DFT results

| crystal | functional | remark | result |
|---|---|---|---|
| interface of KNbO3 with Ca0.5Ba0.5ZrO3 on a (001) Ca0.5Ba0.5ZrO3 substrate | a dielectric-dependent hybrid + spin-orbit coupling | - | E_v(KNbO3) - E_v(Ca0.5Ba0.5ZrO3) 0.741 eV; calculated band gap E_g of KNbO₃ 2.675 eV; calculated band gap E_g of Ca0.5Ba0.5ZrO3 5.555 eV |
| interface of AgNbO₃ with AgTaO₃ on a (001) SrTiO₃ substrate | a dielectric-dependent hybrid + spin-orbit coupling | - | E_v(AgNbO₃) - E_v(AgTaO₃) 0.315 eV; calculated band gap E_g of AgNbO₃ 2.178 eV; calculated band gap E_g of AgTaO₃ 3.285 eV |
| interface of Ge with Hg₀.₅Zn₀.₅S₀.₈₇₅Se₀.₁₂₅ on a (110) GaAs substrate | HSE06 + spin-orbit coupling | - | E_v(Ge) - E_v(Hg₀.₅Zn₀.₅S₀.₈₇₅Se₀.₁₂₅) 1.281 eV; calculated band gap E_g of Ge 0.711 eV; calculated band gap E_g of Hg₀.₅Zn₀.₅S₀.₈₇₅Se₀.₁₂₅ 1.469 eV |
| β-Al0.25In0.5Ga1.25O3/β-Ga2O3 on β-Ga2O3(010) | a dielectric-dependent hybrid + spin-orbit coupling | this method failed a lab check: barrier for holes | E_v(β-Al₀.₂₅In₀.₅Ga₁.₂₅O₃) - E_v(β-Ga₂O₃) 0.153 eV |
| PbHfO3/Ba0.5Ca0.5HfO3 on PrScO3(001) | a dielectric-dependent hybrid + spin-orbit coupling | - | E_v(PbHfO₃) - E_v(Ba₀.₅Ca₀.₅HfO₃) 1.323 eV; calculated band gap E_g of PbHfO₃ 3.424 eV; calculated band gap E_g of Ba₀.₅Ca₀.₅HfO₃ 5.987 eV |
| interface of Ca₀.₅Sr₀.₅TiO₃ with La₀.₅Bi₀.₅Al₀.₅Sc₀.₅O₃ on a (001) La₀.₅Bi₀.₅Al₀.₅Sc₀.₅O₃ substrate | a dielectric-dependent hybrid + spin-orbit coupling | - | E_v(Ca0.5Sr0.5TiO3) - E_v(La0.5Bi0.5Al0.5Sc0.5O3) -0.541 eV; calculated band gap E_g of Ca0.5Sr0.5TiO3 3.630 eV; calculated band gap E_g of La₀.₅Bi₀.₅Al₀.₅Sc₀.₅O₃ 3.711 eV |
| interface of PbSnO₃ with Pb₀.₅Ca₀.₅ZrO₃ on a (001) YInO₃ substrate | a dielectric-dependent hybrid + spin-orbit coupling | - | E_v(PbSnO3) - E_v(Pb0.5Ca0.5ZrO3) -0.503 eV; calculated band gap E_g of PbSnO₃ 3.071 eV; calculated band gap E_g of Pb0.5Ca0.5ZrO3 4.306 eV |
| interface of Ge with Ga₀.₃₁₂₅Al₀.₆₈₇₅As on a (110) GaAs substrate | HSE06 + spin-orbit coupling | - | E_v(Ge) - E_v(Ga0.3125Al0.6875As) 1.044 eV; calculated band gap E_g of Ge 0.711 eV; calculated band gap E_g of Ga0.3125Al0.6875As 1.950 eV |
| interface of SrZrO₃ with PbZrO₃ on a (001) PbZrO₃ substrate | a dielectric-dependent hybrid + spin-orbit coupling | - | E_v(SrZrO₃) - E_v(PbZrO₃) -1.264 eV; calculated band gap E_g of SrZrO₃ 5.914 eV; calculated band gap E_g of PbZrO₃ 3.495 eV |
| interface of Zn₀.₁₈₇₅Mg₀.₈₁₂₅S₀.₀₆₂₅Se₀.₉₃₇₅ with InP on a (110) InP substrate | HSE06 + spin-orbit coupling | - | E_v(Zn₀.₁₈₇₅Mg₀.₈₁₂₅S₀.₀₆₂₅Se₀.₉₃₇₅) - E_v(InP) -1.203 eV; calculated band gap E_g of Zn₀.₁₈₇₅Mg₀.₈₁₂₅S₀.₀₆₂₅Se₀.₉₃₇₅ 3.214 eV; calculated band gap E_g of InP 1.384 eV |
| AlP/Si0.03125Ge0.96875 on ZnS0.5Se0.5(110) | HSE06 + spin-orbit coupling | - | E_v(AlP) - E_v(Si₀.₀₃₁₂₅Ge₀.₉₆₈₇₅) -1.921 eV; calculated band gap E_g of AlP 2.206 eV; calculated band gap E_g of Si₀.₀₃₁₂₅Ge₀.₉₆₈₇₅ 0.537 eV |
| interface of PbTiO₃ with AgSbO₃ on a (001) AgSbO₃ substrate | a dielectric-dependent hybrid + spin-orbit coupling | - | E_v(PbTiO₃) - E_v(AgSbO₃) 0.576 eV; calculated band gap E_g of PbTiO₃ 2.404 eV; calculated band gap E_g of AgSbO₃ 1.001 eV |
| interface of PbZrO₃ with SrSnO₃ on a (001) SrSnO₃ substrate | a dielectric-dependent hybrid + spin-orbit coupling | - | E_v(PbZrO₃) - E_v(SrSnO₃) 1.434 eV; calculated band gap E_g of PbZrO₃ 3.392 eV; calculated band gap E_g of SrSnO₃ 4.281 eV |
| β-Al0.5In0.5GaO3/β-Ga2O3 on β-Al0.5In0.5GaO3(001) | a dielectric-dependent hybrid + spin-orbit coupling | this method failed a lab check: barrier for holes | E_v(β-Al₀.₅In₀.₅GaO₃) - E_v(β-Ga₂O₃) 0.122 eV |
| SrHfO3/PbHfO3 on LaInO3(001) | a dielectric-dependent hybrid + spin-orbit coupling | - | E_v(SrHfO₃) - E_v(PbHfO₃) -1.191 eV; calculated band gap E_g of SrHfO₃ 6.386 eV; calculated band gap E_g of PbHfO₃ 3.333 eV |
| AlN/Al0.8125Ga0.1875N on Al0.8125Ga0.1875N(0001) | HSE06 + spin-orbit coupling | this method failed a lab check: barrier for holes | E_v(AlN) - E_v(Al₀.₈₁₂₅Ga₀.₁₈₇₅N) -0.080 eV |
| interface of β-Ga₁.₂₅Al₀.₇₅O₃ with β-Ga₀.₇₅Al₁.₂₅O₃ on a (001) β-Al₀.₂₅Ga₁.₇₅O₃ substrate | a dielectric-dependent hybrid + spin-orbit coupling | this method failed a lab check: barrier for holes | E_v(β-Ga1.25Al0.75O3) - E_v(β-Ga0.75Al1.25O3) 0.136 eV |
| interface of LaScO₃ with YScO₃ on a (001) SrSnO₃ substrate | a dielectric-dependent hybrid + spin-orbit coupling | - | E_v(LaScO₃) - E_v(YScO₃) -0.097 eV; calculated band gap E_g of LaScO₃ 6.173 eV; calculated band gap E_g of YScO₃ 6.313 eV |
| interface of BaGe₀.₇₅Zr₀.₂₅O₃ with YLu₀.₇₅Sc₀.₂₅O₃ on a (001) KNbO₃ substrate | a dielectric-dependent hybrid + spin-orbit coupling | - | E_v(BaGe0.75Zr0.25O3) - E_v(YLu0.75Sc0.25O3) -0.969 eV; calculated band gap E_g of BaGe0.75Zr0.25O3 3.749 eV; calculated band gap E_g of YLu0.75Sc0.25O3 6.435 eV |
| interface of Mg₀.₈₁₂₅Zn₀.₁₈₇₅S with Ge on a (110) Ge substrate | HSE06 + spin-orbit coupling | - | E_v(Mg0.8125Zn0.1875S) - E_v(Ge) -2.979 eV; calculated band gap E_g of Mg0.8125Zn0.1875S 4.110 eV; calculated band gap E_g of Ge 0.716 eV |
| β-Al1.25Ga0.75O3/β-Al1.5Ga0.5O3 on β-Al1.25Ga0.75O3(010) | a dielectric-dependent hybrid + spin-orbit coupling | this method failed a lab check: barrier for holes | E_v(β-Al₁.₂₅Ga₀.₇₅O₃) - E_v(β-Al₁.₅Ga₀.₅O₃) 0.078 eV |
| LaGa0.5Sc0.5O3/BiAl0.25Sc0.75O3 on SrTiO3(001) | a dielectric-dependent hybrid + spin-orbit coupling | - | E_v(LaGa₀.₅Sc₀.₅O₃) - E_v(BiAl₀.₂₅Sc₀.₇₅O₃) -1.103 eV; calculated band gap E_g of LaGa₀.₅Sc₀.₅O₃ 6.711 eV; calculated band gap E_g of BiAl₀.₂₅Sc₀.₇₅O₃ 3.411 eV |
| interface of ZnO with Zn₀.₆₈₇₅Mg₀.₃₁₂₅O on a (10−10) GaN substrate | HSE06 + spin-orbit coupling | this method failed a lab check: barrier for holes | E_v(ZnO) - E_v(Zn0.6875Mg0.3125O) 0.265 eV |
| interface of Ag₀.₅K₀.₅TaO₃ with SrSnO₃ on a (001) AgTaO₃ substrate | a dielectric-dependent hybrid + spin-orbit coupling | - | E_v(Ag0.5K0.5TaO3) - E_v(SrSnO3) 0.852 eV; calculated band gap E_g of Ag0.5K0.5TaO3 3.585 eV; calculated band gap E_g of SrSnO₃ 4.667 eV |